DFT results

crystal  system  functional  ionization energy [eV]
distorted perovskite HfCaS3(100) surface  2 S termination above Ca, from the bulk band edges  r2SCAN  6.30